DFT results

[RPBE//r2SCAN+rVV10] methyl-capped low-cristobalite SiO2(101) with 2.4 trimethylsiloxyl groups and 2.4 OH per nm², etch step (*O)Si(CH3)3 + HBr(g) → (*O)SiBr(CH3)2 + CH4(g) (HBr replacing CH3), 1.63 nm² cell (remark: not checked against measurements): binding energy of the reactant on the surface before reaction (negative if bound) = 0.53 eV, energy of reaction between the separated reactants and the separated products = -1.06 eV, best-site net reaction energy including product desorption, relative to the separated reactants = -1.19 eV, E(adsorbed products) − E(separated reactants) = -0.80 eV, desorption energy of the gaseous reaction product = -0.27 eV
[HSE06-D3(BJ)//r2SCAN+rVV10] dimerized Si(100)-(2×1), θ(H) = 1 ML, one H on every dimer atom, reaction Si-H* + Si(nPr)Cl3 → Si-Si(nPr)Cl2* + HCl (ligand exchange on a hydrogen-ended surface), 1.18 nm² cell (remark: not checked against measurements): pre-reaction adsorption energy, negative when bound = -0.53 eV, E(separated products) − E(separated reactants) = 0.21 eV, reaction energy excluding product desorption (separated reactants to adsorbed products) = -0.04 eV, energy cost of desorbing the gaseous product from the surface = 0.25 eV